First-principles data

| Compound | Case | Theory | Remark | Initial-state O 1s binding-energy shift (relative to its element's mean in the defect-free film) [eV] | Initial-state O 1s binding-energy shift (relative to the same atom without the defect) [eV] |
|---|---|---|---|---|---|
| amorphous InGaZnO4 | O atom (bonded to 1 In, 1 Ga and 2 Zn; to 1 In, 1 Ga and 1 Zn without the defect; 2.37 Å from the defect) at an O vacancy holding one H (charge +1; as H on metal; the missing O was bonded to 1 Ga and 2 Zn; nearest metals Zn at 1.9 Å, Zn at 2.1 Å, Ga at 2.1 Å, Zn at 2.8 Å and In at 3.3 Å) | r2SCAN | not checked against measurements; a learned potential made the glass; includes a lasting rearrangement of the glass; without the cell's charged background, about 0.2 eV higher per unit of positive charge; with the core hole its sign may differ | 0.30 | 0.58 |